Relaxed structures from a DFT study of these cases:
- SiCl4 adsorbed on Ge(100)-(2×1), with one H on each dimer atom
- the reaction Ge-H* + SiCl4 → Ge-Cl* + SiHCl3 on Ge(100)-(2×1), with one H on each dimer atom
- the reaction Ge-H* + SiCl4 → Ge-SiCl3* + HCl on Ge(100)-(2×1), with one H on each dimer atom

They can include metastable forms and reference structures, such as a clean host or a free molecule. Learned potentials proposed many of the starting structures, and made any amorphous part.

A slab (Cl4Ge56H24Si), relaxed in r2SCAN+rVV10 with the first 32 atoms held:
85
Lattice="11.3135 0 0 0 11.3135 0 0 0 27.5" pbc="T T F"
H 3.677 0.848 6.007
H 9.331 0.846 6
H 4.808 1.98 6.007
H 10.467 1.982 6
H 0.846 3.674 6
H 6.505 3.677 6.007
H 1.982 4.811 6
H 7.637 4.808 6.007
H 3.674 6.503 6
H 9.334 6.505 6.007
H 4.811 7.639 6
H 10.465 7.637 6.007
H 0.848 9.334 6.007
H 6.503 9.331 6
H 1.98 10.465 6.007
H 7.639 10.467 6
Ge 2.828 0 6.937
Ge 8.485 0 6.937
Ge 0 2.828 6.937
Ge 5.657 2.828 6.937
Ge 2.828 5.657 6.937
Ge 8.485 5.657 6.937
Ge 0 8.485 6.937
Ge 5.657 8.485 6.937
Ge 1.414 1.414 8.352
Ge 7.071 1.414 8.352
Ge 4.243 4.243 8.352
Ge 9.899 4.243 8.352
Ge 1.414 7.071 8.352
Ge 7.071 7.071 8.352
Ge 4.243 9.899 8.352
Ge 9.899 9.899 8.352
Ge 11.292 0.021 9.758
Ge 8.506 2.807 9.758
Ge 2.807 2.852 9.756
Ge 0.023 5.636 9.757
Ge 5.634 5.68 9.76
Ge 2.851 8.462 9.76
Ge 8.462 8.506 9.757
Ge 5.678 11.29 9.757
Ge 4.242 1.414 11.08
Ge 7.07 4.243 11.086
Ge 9.899 7.071 11.081
Ge 1.415 9.899 11.086
Ge 9.899 1.414 11.251
Ge 1.422 4.25 11.251
Ge 4.243 7.071 11.259
Ge 7.063 9.892 11.252
Ge 2.832 0.001 12.444
Ge 5.653 2.828 12.444
Ge 8.486 5.66 12.444
Ge 0 8.482 12.444
Ge 0.007 2.835 12.698
Ge 2.833 5.661 12.726
Ge 5.653 8.481 12.726
Ge 8.478 11.306 12.699
Ge 1.497 1.344 13.988
Ge 6.988 1.484 13.988
Ge 4.331 4.158 14.014
Ge 9.829 4.326 13.988
Ge 7.155 6.983 14.014
Ge 1.33 7.159 14.014
Ge 9.97 9.816 13.988
Ge 4.155 9.984 14.014
Ge 7.982 3.332 15.235
Ge 0.504 10.81 15.236
Ge 5.127 0.534 15.264
Ge 3.358 2.294 15.264
Ge 6.224 5.089 15.253
Ge 10.78 6.186 15.264
Ge 9.019 7.956 15.264
Ge 2.261 9.053 15.253
H 5.511 0.168 16.708
H 2.973 2.661 16.708
H 8.356 2.959 16.68
H 5.91 5.404 16.72
H 11.147 5.802 16.708
H 8.654 8.34 16.708
H 2.576 8.738 16.72
H 0.131 11.183 16.681
Cl 3.061 5.891 17.534
Cl 5.425 8.252 17.53
Si 4.243 7.073 18.68
Cl 5.411 5.906 19.847
Cl 3.075 8.244 19.843

A slab (Cl4Ge56H24Si), relaxed in r2SCAN+rVV10 with the first 32 atoms held:
85
Lattice="11.3135 0 0 0 11.3135 0 0 0 27.5" pbc="T T F"
H 3.677 0.848 6.007
H 9.331 0.846 6
H 4.808 1.98 6.007
H 10.467 1.982 6
H 0.846 3.674 6
H 6.505 3.677 6.007
H 1.982 4.811 6
H 7.637 4.808 6.007
H 3.674 6.503 6
H 9.334 6.505 6.007
H 4.811 7.639 6
H 10.465 7.637 6.007
H 0.848 9.334 6.007
H 6.503 9.331 6
H 1.98 10.465 6.007
H 7.639 10.467 6
Ge 2.828 0 6.937
Ge 8.485 0 6.937
Ge 0 2.828 6.937
Ge 5.657 2.828 6.937
Ge 2.828 5.657 6.937
Ge 8.485 5.657 6.937
Ge 0 8.485 6.937
Ge 5.657 8.485 6.937
Ge 1.414 1.414 8.352
Ge 7.071 1.414 8.352
Ge 4.243 4.243 8.352
Ge 9.899 4.243 8.352
Ge 1.414 7.071 8.352
Ge 7.071 7.071 8.352
Ge 4.243 9.899 8.352
Ge 9.899 9.899 8.352
Ge 11.291 0.022 9.76
Ge 2.805 2.85 9.756
Ge 8.508 2.806 9.76
Ge 0.021 5.633 9.756
Ge 5.636 5.678 9.758
Ge 2.85 8.464 9.758
Ge 8.464 8.508 9.757
Ge 5.68 11.292 9.756
Ge 4.243 1.414 11.08
Ge 7.072 4.242 11.086
Ge 9.899 7.07 11.081
Ge 1.414 9.9 11.086
Ge 9.899 1.414 11.259
Ge 1.406 4.235 11.251
Ge 4.243 7.071 11.251
Ge 7.079 9.907 11.251
Ge 2.829 0.004 12.444
Ge 5.657 2.825 12.445
Ge 8.489 5.657 12.445
Ge 11.31 8.484 12.444
Ge 8.489 0.004 12.726
Ge 11.309 2.824 12.726
Ge 2.821 5.65 12.698
Ge 5.664 8.493 12.699
Ge 1.499 1.327 14.013
Ge 6.987 1.503 14.016
Ge 4.312 4.159 13.987
Ge 9.811 4.327 14.016
Ge 7.155 7.002 13.988
Ge 1.331 7.141 13.988
Ge 9.987 9.814 14.013
Ge 4.172 9.983 13.988
Ge 6.159 5.155 15.234
Ge 2.325 8.989 15.234
Ge 0.568 10.746 15.25
Ge 5.122 0.53 15.265
Ge 3.362 2.3 15.264
Ge 7.917 3.397 15.257
Ge 10.784 6.191 15.265
Ge 9.014 7.952 15.264
H 5.489 0.145 16.708
H 2.994 2.684 16.708
H 8.232 3.082 16.724
H 5.783 5.53 16.678
H 11.17 5.825 16.708
H 8.63 8.319 16.708
H 2.697 8.616 16.68
H 0.253 11.06 16.717
Cl 8.729 0.224 17.539
Cl 11.091 2.584 17.538
Si 9.941 1.373 18.687
Cl 11.136 0.177 19.794
Cl 8.802 2.514 19.908

A slab (Cl4Ge56H24Si), relaxed in r2SCAN+rVV10 with the first 32 atoms held:
85
Lattice="11.3135 0 0 0 11.3135 0 0 0 27.5" pbc="T T F"
H 3.677 0.848 6.007
H 9.331 0.846 6
H 4.808 1.98 6.007
H 10.467 1.982 6
H 0.846 3.674 6
H 6.505 3.677 6.007
H 1.982 4.811 6
H 7.637 4.808 6.007
H 3.674 6.503 6
H 9.334 6.505 6.007
H 4.811 7.639 6
H 10.465 7.637 6.007
H 0.848 9.334 6.007
H 6.503 9.331 6
H 1.98 10.465 6.007
H 7.639 10.467 6
Ge 2.828 0 6.937
Ge 8.485 0 6.937
Ge 0 2.828 6.937
Ge 5.657 2.828 6.937
Ge 2.828 5.657 6.937
Ge 8.485 5.657 6.937
Ge 0 8.485 6.937
Ge 5.657 8.485 6.937
Ge 1.414 1.414 8.352
Ge 7.071 1.414 8.352
Ge 4.243 4.243 8.352
Ge 9.899 4.243 8.352
Ge 1.414 7.071 8.352
Ge 7.071 7.071 8.352
Ge 4.243 9.899 8.352
Ge 9.899 9.899 8.352
Ge 11.292 0.021 9.757
Ge 8.506 2.807 9.758
Ge 2.807 2.852 9.756
Ge 0.024 5.636 9.756
Ge 5.635 5.68 9.759
Ge 2.852 8.462 9.759
Ge 8.462 8.506 9.756
Ge 5.678 11.29 9.756
Ge 4.243 1.414 11.079
Ge 7.07 4.243 11.085
Ge 9.9 7.071 11.079
Ge 1.416 9.899 11.084
Ge 9.899 1.414 11.25
Ge 1.422 4.25 11.25
Ge 4.243 7.071 11.258
Ge 7.063 9.891 11.251
Ge 2.832 0.001 12.443
Ge 5.654 2.828 12.443
Ge 8.486 5.66 12.443
Ge 0 8.482 12.442
Ge 0.008 2.835 12.697
Ge 2.833 5.66 12.724
Ge 5.654 8.481 12.726
Ge 8.478 11.306 12.698
Ge 1.498 1.344 13.987
Ge 6.988 1.484 13.987
Ge 4.331 4.158 14.012
Ge 9.83 4.326 13.987
Ge 7.157 6.983 14.013
Ge 1.331 7.159 14.011
Ge 9.97 9.816 13.986
Ge 4.155 9.984 14.012
Ge 7.982 3.332 15.233
Ge 2.262 9.052 15.249
Ge 0.505 10.809 15.233
Ge 5.127 0.534 15.263
Ge 3.358 2.295 15.262
Ge 6.225 5.089 15.251
Ge 10.782 6.186 15.261
Ge 9.021 7.956 15.263
H 5.512 0.167 16.706
H 2.973 2.664 16.705
H 8.355 2.958 16.678
H 5.908 5.405 16.717
H 11.151 5.801 16.704
H 8.655 8.341 16.706
H 2.578 8.734 16.714
H 0.132 11.182 16.678
Cl 5.433 8.259 17.503
Cl 3.071 5.897 17.556
Si 4.251 7.106 18.677
Cl 3.082 8.301 19.813
Cl 5.418 5.965 19.87

A slab (Cl4Ge56H24Si), relaxed in r2SCAN+rVV10 with the first 32 atoms held:
85
Lattice="11.3135 0 0 0 11.3135 0 0 0 27.5" pbc="T T F"
H 3.677 0.848 6.007
H 9.331 0.846 6
H 4.808 1.98 6.007
H 10.467 1.982 6
H 0.846 3.674 6
H 6.505 3.677 6.007
H 1.982 4.811 6
H 7.637 4.808 6.007
H 3.674 6.503 6
H 9.334 6.505 6.007
H 4.811 7.639 6
H 10.465 7.637 6.007
H 0.848 9.334 6.007
H 6.503 9.331 6
H 1.98 10.465 6.007
H 7.639 10.467 6
Ge 2.828 0 6.937
Ge 8.485 0 6.937
Ge 0 2.828 6.937
Ge 5.657 2.828 6.937
Ge 2.828 5.657 6.937
Ge 8.485 5.657 6.937
Ge 0 8.485 6.937
Ge 5.657 8.485 6.937
Ge 1.414 1.414 8.352
Ge 7.071 1.414 8.352
Ge 4.243 4.243 8.352
Ge 9.899 4.243 8.352
Ge 1.414 7.071 8.352
Ge 7.071 7.071 8.352
Ge 4.243 9.899 8.352
Ge 9.899 9.899 8.352
Ge 11.291 0.022 9.76
Ge 2.805 2.85 9.757
Ge 8.508 2.806 9.76
Ge 0.021 5.634 9.757
Ge 5.635 5.678 9.758
Ge 2.849 8.464 9.758
Ge 8.464 8.509 9.757
Ge 5.68 11.292 9.757
Ge 4.242 1.414 11.081
Ge 7.071 4.242 11.085
Ge 9.899 7.072 11.081
Ge 1.413 9.9 11.086
Ge 9.899 1.414 11.259
Ge 1.407 4.236 11.252
Ge 4.242 7.071 11.251
Ge 7.078 9.907 11.252
Ge 2.828 0.003 12.445
Ge 5.655 2.826 12.444
Ge 8.487 5.658 12.444
Ge 11.309 8.486 12.445
Ge 8.488 0.005 12.726
Ge 11.309 2.825 12.725
Ge 2.82 5.651 12.7
Ge 5.661 8.493 12.7
Ge 1.499 1.328 14.013
Ge 6.985 1.503 14.013
Ge 4.312 4.16 13.988
Ge 9.81 4.328 14.013
Ge 7.152 7 13.989
Ge 1.33 7.143 13.991
Ge 9.984 9.815 14.014
Ge 4.169 9.982 13.991
Ge 6.16 5.152 15.236
Ge 2.32 8.991 15.24
Ge 5.122 0.53 15.264
Ge 3.361 2.3 15.263
Ge 7.918 3.395 15.253
Ge 10.783 6.19 15.264
Ge 9.012 7.951 15.264
Ge 0.564 10.749 15.25
H 5.491 0.147 16.707
H 2.992 2.684 16.706
H 8.237 3.077 16.718
H 5.784 5.527 16.68
H 11.166 5.821 16.707
H 8.628 8.319 16.707
H 2.692 8.619 16.685
H 0.251 11.065 16.717
Cl 8.715 0.225 17.518
Cl 11.078 2.588 17.551
Si 9.928 1.359 18.68
Cl 11.129 0.145 19.764
Cl 8.791 2.477 19.922

A slab (Cl4Ge56H24Si), relaxed in r2SCAN+rVV10 with the first 32 atoms held:
85
Lattice="11.3135 0 0 0 11.3135 0 0 0 27.5" pbc="T T F"
H 3.677 0.848 6.007
H 9.331 0.846 6
H 4.808 1.98 6.007
H 10.467 1.982 6
H 0.846 3.674 6
H 6.505 3.677 6.007
H 1.982 4.811 6
H 7.637 4.808 6.007
H 3.674 6.503 6
H 9.334 6.505 6.007
H 4.811 7.639 6
H 10.465 7.637 6.007
H 0.848 9.334 6.007
H 6.503 9.331 6
H 1.98 10.465 6.007
H 7.639 10.467 6
Ge 2.828 0 6.937
Ge 8.485 0 6.937
Ge 0 2.828 6.937
Ge 5.657 2.828 6.937
Ge 2.828 5.657 6.937
Ge 8.485 5.657 6.937
Ge 0 8.485 6.937
Ge 5.657 8.485 6.937
Ge 1.414 1.414 8.352
Ge 7.071 1.414 8.352
Ge 4.243 4.243 8.352
Ge 9.899 4.243 8.352
Ge 1.414 7.071 8.352
Ge 7.071 7.071 8.352
Ge 4.243 9.899 8.352
Ge 9.899 9.899 8.352
Ge 11.291 0.021 9.758
Ge 8.506 2.806 9.758
Ge 2.807 2.852 9.758
Ge 0.025 5.635 9.757
Ge 5.633 5.679 9.758
Ge 2.85 8.462 9.758
Ge 8.464 8.507 9.758
Ge 5.679 11.292 9.757
Ge 4.243 1.416 11.082
Ge 7.067 4.241 11.083
Ge 9.905 7.072 11.081
Ge 1.414 9.897 11.084
Ge 9.9 1.415 11.252
Ge 1.417 4.246 11.256
Ge 4.238 7.068 11.256
Ge 7.07 9.9 11.251
Ge 2.829 0 12.441
Ge 5.653 2.83 12.449
Ge 8.487 5.657 12.434
Ge 0.003 8.483 12.451
Ge 8.485 0.001 12.709
Ge 0.003 2.831 12.71
Ge 2.827 5.657 12.727
Ge 5.653 8.485 12.707
Ge 1.5 1.333 13.996
Ge 6.99 1.495 13.999
Ge 4.323 4.157 14.018
Ge 9.817 4.327 13.993
Ge 7.154 6.99 13.985
Ge 1.33 7.156 14.022
Ge 9.98 9.82 13.999
Ge 4.159 9.98 13.997
Ge 6.204 5.125 15.245
Ge 5.132 0.523 15.257
Ge 3.364 2.281 15.267
Ge 7.96 3.357 15.252
Ge 10.762 6.193 15.261
Ge 9.004 7.96 15.252
Ge 2.295 9.032 15.266
Ge 0.527 10.791 15.256
H 5.508 0.143 16.7
H 2.981 2.623 16.715
H 8.337 2.987 16.698
H 5.87 5.524 16.688
H 11.101 5.81 16.711
H 8.62 8.333 16.695
H 2.678 8.69 16.715
H 0.15 11.172 16.698
Cl 2.731 5.645 17.371
Si 3.86 5.74 19.05
Cl 5.065 7.361 18.96
Cl 4.969 4.056 19.215
Cl 2.642 5.899 20.655

A slab (Cl4Ge56H24Si), relaxed in r2SCAN+rVV10 with the first 32 atoms held:
85
Lattice="11.3135 0 0 0 11.3135 0 0 0 27.5" pbc="T T F"
H 3.677 0.848 6.007
H 9.331 0.846 6
H 4.808 1.98 6.007
H 10.467 1.982 6
H 0.846 3.674 6
H 6.505 3.677 6.007
H 1.982 4.811 6
H 7.637 4.808 6.007
H 3.674 6.503 6
H 9.334 6.505 6.007
H 4.811 7.639 6
H 10.465 7.637 6.007
H 0.848 9.334 6.007
H 6.503 9.331 6
H 1.98 10.465 6.007
H 7.639 10.467 6
Ge 2.828 0 6.937
Ge 8.485 0 6.937
Ge 0 2.828 6.937
Ge 5.657 2.828 6.937
Ge 2.828 5.657 6.937
Ge 8.485 5.657 6.937
Ge 0 8.485 6.937
Ge 5.657 8.485 6.937
Ge 1.414 1.414 8.352
Ge 7.071 1.414 8.352
Ge 4.243 4.243 8.352
Ge 9.899 4.243 8.352
Ge 1.414 7.071 8.352
Ge 7.071 7.071 8.352
Ge 4.243 9.899 8.352
Ge 9.899 9.899 8.352
Ge 11.292 0.023 9.759
Ge 2.805 2.85 9.758
Ge 8.51 2.806 9.756
Ge 0.022 5.632 9.757
Ge 5.636 5.68 9.758
Ge 2.851 8.466 9.758
Ge 8.463 8.506 9.759
Ge 5.676 11.291 9.758
Ge 4.238 1.412 11.086
Ge 7.077 4.244 11.08
Ge 9.899 7.066 11.081
Ge 1.417 9.903 11.085
Ge 9.901 1.417 11.255
Ge 1.412 4.24 11.255
Ge 4.242 7.074 11.252
Ge 7.069 9.9 11.252
Ge 5.663 2.827 12.434
Ge 8.487 5.656 12.45
Ge 0.003 8.48 12.435
Ge 2.821 0.006 12.458
Ge 8.484 0.001 12.708
Ge -0.001 2.829 12.723
Ge 2.827 5.658 12.706
Ge 5.655 8.488 12.715
Ge 1.49 1.334 14.028
Ge 6.989 1.498 13.998
Ge 4.33 4.162 13.98
Ge 9.817 4.327 14.016
Ge 7.152 6.99 14.002
Ge 1.332 7.152 13.998
Ge 9.982 9.812 13.983
Ge 4.158 9.984 14.008
Ge 5.128 0.536 15.263
Ge 3.374 2.309 15.25
Ge 7.944 3.361 15.262
Ge 6.18 5.127 15.254
Ge 10.783 6.198 15.264
Ge 9.016 7.961 15.254
Ge 2.294 9.013 15.262
Ge 0.518 10.765 15.26
H 5.504 0.169 16.709
H 3.048 2.738 16.687
H 8.302 2.981 16.708
H 5.793 5.5 16.696
H 11.166 5.843 16.71
H 8.643 8.349 16.696
H 2.667 8.632 16.706
H 0.097 11.092 16.699
Cl 11.304 2.734 17.534
Cl 2.233 0.612 18.767
Si 1.159 2.29 19.128
Cl 2.414 3.834 19.485
Cl 11.292 1.987 20.741

A slab (Cl3Ge56H23Si), relaxed in r2SCAN+rVV10 with the first 32 atoms held:
83
Lattice="11.3135 0 0 0 11.3135 0 0 0 27.5" pbc="T T F"
H 3.677 0.848 6.007
H 9.331 0.846 6
H 4.808 1.98 6.007
H 10.467 1.982 6
H 0.846 3.674 6
H 6.505 3.677 6.007
H 1.982 4.811 6
H 7.637 4.808 6.007
H 3.674 6.503 6
H 9.334 6.505 6.007
H 4.811 7.639 6
H 10.465 7.637 6.007
H 0.848 9.334 6.007
H 6.503 9.331 6
H 1.98 10.465 6.007
H 7.639 10.467 6
Ge 2.828 0 6.937
Ge 8.485 0 6.937
Ge 0 2.828 6.937
Ge 5.657 2.828 6.937
Ge 2.828 5.657 6.937
Ge 8.485 5.657 6.937
Ge 0 8.485 6.937
Ge 5.657 8.485 6.937
Ge 1.414 1.414 8.352
Ge 7.071 1.414 8.352
Ge 4.243 4.243 8.352
Ge 9.899 4.243 8.352
Ge 1.414 7.071 8.352
Ge 7.071 7.071 8.352
Ge 4.243 9.899 8.352
Ge 9.899 9.899 8.352
Ge 11.292 0.022 9.759
Ge 8.506 2.805 9.758
Ge 2.807 2.85 9.759
Ge 0.026 5.634 9.754
Ge 5.635 5.679 9.759
Ge 2.851 8.462 9.758
Ge 8.461 8.508 9.758
Ge 5.677 11.293 9.758
Ge 4.241 1.413 11.087
Ge 7.07 4.241 11.084
Ge 9.907 7.073 11.073
Ge 1.416 9.899 11.084
Ge 9.898 1.414 11.254
Ge 1.415 4.244 11.254
Ge 4.243 7.072 11.256
Ge 7.065 9.9 11.254
Ge 8.5 5.652 12.43
Ge -0.001 8.486 12.441
Ge 2.833 11.306 12.45
Ge 5.653 2.831 12.451
Ge 8.48 0 12.711
Ge 0.001 2.828 12.711
Ge 2.823 5.665 12.716
Ge 5.651 8.49 12.719
Ge 1.496 1.33 13.995
Ge 6.98 1.492 14.006
Ge 4.306 4.157 14.01
Ge 9.822 4.328 14.001
Ge 7.175 6.994 13.972
Ge 1.326 7.158 14.005
Ge 9.975 9.815 13.995
Ge 4.153 9.976 14.024
Ge 6.203 5.127 15.224
Ge 5.121 0.53 15.274
Ge 3.349 2.288 15.273
Ge 7.963 3.35 15.259
Ge 10.783 6.188 15.266
Ge 9.022 7.952 15.262
Ge 2.274 9.023 15.272
Ge 0.516 10.79 15.252
H 5.505 0.161 16.717
H 2.952 2.652 16.711
H 8.32 2.995 16.711
H 11.162 5.808 16.706
H 8.645 8.332 16.701
H 2.606 8.652 16.722
H 0.135 11.172 16.692
Cl 5.504 8.021 17.277
Si 5.746 5.98 17.384
Cl 4.037 5.218 18.215
Cl 7.303 5.628 18.666

A slab (Cl3Ge56H23Si), relaxed in r2SCAN+rVV10 with the first 32 atoms held:
83
Lattice="11.3135 0 0 0 11.3135 0 0 0 27.5" pbc="T T F"
H 3.677 0.848 6.007
H 9.331 0.846 6
H 4.808 1.98 6.007
H 10.467 1.982 6
H 0.846 3.674 6
H 6.505 3.677 6.007
H 1.982 4.811 6
H 7.637 4.808 6.007
H 3.674 6.503 6
H 9.334 6.505 6.007
H 4.811 7.639 6
H 10.465 7.637 6.007
H 0.848 9.334 6.007
H 6.503 9.331 6
H 1.98 10.465 6.007
H 7.639 10.467 6
Ge 2.828 0 6.937
Ge 8.485 0 6.937
Ge 0 2.828 6.937
Ge 5.657 2.828 6.937
Ge 2.828 5.657 6.937
Ge 8.485 5.657 6.937
Ge 0 8.485 6.937
Ge 5.657 8.485 6.937
Ge 1.414 1.414 8.352
Ge 7.071 1.414 8.352
Ge 4.243 4.243 8.352
Ge 9.899 4.243 8.352
Ge 1.414 7.071 8.352
Ge 7.071 7.071 8.352
Ge 4.243 9.899 8.352
Ge 9.899 9.899 8.352
Ge 11.292 0.021 9.759
Ge 8.508 2.805 9.757
Ge 2.805 2.851 9.76
Ge 0.023 5.635 9.755
Ge 5.635 5.679 9.758
Ge 2.851 8.463 9.757
Ge 8.462 8.509 9.76
Ge 5.678 11.292 9.756
Ge 4.241 1.41 11.082
Ge 7.071 4.241 11.082
Ge 9.905 7.073 11.079
Ge 1.416 9.898 11.083
Ge 9.898 1.414 11.254
Ge 1.41 4.245 11.255
Ge 4.243 7.072 11.254
Ge 7.068 9.904 11.255
Ge 5.658 2.824 12.441
Ge 8.493 5.654 12.435
Ge 0.005 8.483 12.444
Ge 2.831 11.308 12.446
Ge 8.484 0.004 12.716
Ge 11.31 2.828 12.715
Ge 2.822 5.663 12.713
Ge 5.651 8.492 12.714
Ge 1.497 1.33 13.995
Ge 6.982 1.499 14.01
Ge 4.31 4.15 13.986
Ge 9.816 4.331 14.007
Ge 7.168 7.001 13.978
Ge 1.334 7.158 14.011
Ge 9.982 9.816 13.995
Ge 4.155 9.978 14.016
Ge 6.181 5.138 15.223
Ge 5.123 0.528 15.268
Ge 3.356 2.289 15.263
Ge 7.95 3.365 15.272
Ge 10.788 6.189 15.265
Ge 9.026 7.954 15.26
Ge 2.285 9.024 15.274
Ge 0.524 10.788 15.255
H 5.503 0.158 16.712
H 2.969 2.651 16.703
H 8.307 3.01 16.725
H 11.161 5.81 16.708
H 8.661 8.335 16.701
H 2.636 8.662 16.722
H 0.141 11.172 16.693
Si 5.414 5.974 17.308
Cl 5.637 8.019 17.374
Cl 3.404 5.616 17.545
Cl 6.397 5.187 18.919
